Computed values

Formula  Symmetry  Theory  Total magnetic moment per atom [μB per atom]
rhombohedral LuSn₂NbO₆ (lutetium tin niobium oxide)  #146  r²SCAN  0.00
trigonal LaInAs₂ (lanthanum indium arsenide)  #156  r2SCAN+rVV10  0.00